* CH3N* → CH3* + N* on the Mo/Si-terminated (110) surface of tetragonal MoSi2: harmonic transition-state theory on rev-vdW-DF2 (remark: this method missed its lab check on barriers) log10(kf/s⁻¹) at 200 °C -2.8, log10(kf/s⁻¹) at 300 °C -0.1, log10(kf/s⁻¹) at 400 °C 1.8, common logarithm of the rate constant of the back reaction in s⁻¹ per site, at 300 °C and unit coverages -0.1